When a Re dopant on an Al site in Al7BN8 (No. 8) (ordered alloy, Wyckoff position 4b, coordinated by 4 N at an average distance of 1.90 Å) is calculated with r2SCAN with HSE06 band edges, the most positive thermodynamically stable charge state is 4 e.
When a Zr dopant on an In site in ordered In0.5Al0.5P (No. 115) is calculated with HSE (remark: a lower state may be missing; a further charge may be stable; this method missed its lab check), the most positive thermodynamically stable charge state is 1 e.